First-principles data

| Crystal | Symmetry | Case | Functional | Remark | Result |
|---|---|---|---|---|---|
| α-quartz SiO2 | P3221 | As on Si's site next to C on O's site, net spin 1 μB at charge +2 and 0 μB at charge +1 | DD-r2SCAN | it has rearranged away from the named sites; the same atoms are lower as another defect; such values missed their lab check | vertical optical emission energy, conduction band to defect, charge +2 before capture 6.42 eV; Franck-Condon photoionization energy for electron release from charge +1 9.42 eV; classical (Franck-Condon) emission energy for radiative hole capture at charge +1 1.16 eV; E_abs for hole photoemission to the valence band from q = +2 (vertical) 4.16 eV |
| ditantalum silicide | I4/mcm, #140 | free-standing (100) slab, 0.72 nm thick,, 7 atomic layers, both faces Si-terminated | RPBE on rescaled r2SCAN geometries | - | N(E_F) 0.740 states/(eV atom) |
| beta-gallia | - | (Fe_{Ga}–S_{O}) defect complex, charge +2, spin 5/2, on the O site with 3 Ga at a mean 1.91 Å and the Ga site with 6 O at a mean 2.00 Å, about C1 symmetry, nucleus: O with 3 Ga at 1.88 to 2.11 Å and 1 Fe at 1.95 Å, 1.95 Å from the atom with the most spin | hybrid DFT (HSE06) | - | isotropic part of the ¹⁷O hyperfine tensor -11.6 MHz; anisotropic ¹⁷O hyperfine coupling constant b (A∥ = a + 2b) -3.59 MHz; ¹⁷O C_Q -2.43 MHz; asymmetry of the EFG tensor 0.04; local spin population from Voronoi analysis 0.140 electrons; s-orbital spin population in the atom's PAW sphere 0.007 electrons |
| rhodium aluminide | Pm-3m, #221 | vacancy-assisted vanadium migration, on Rh's site, paired with a vacancy of Rh | optB86b-vdW on r2SCAN geometries | not checked against measurements; an upper bound; activation energies built on it missed their lab check | migration energy for three-dimensional diffusion 3.38 eV; E_saddle,max (solute hops) − E_min (solute–vacancy pair) 3.15 eV |